DFT results

At the DFT-PBEsol level, ordered NbAs₀.₁₂₅P₀.₈₇₅ in Cmm2 (at a pressure of 12 GPa) (remark: without LO-TO splitting) shows a highest zone-center phonon of 448 cm⁻¹. At the DFT-HSE06 level, YCu4Al2 in I4/mmm shows a density of states within about 0.2 eV of the Fermi level of 0.277 states/eV per atom.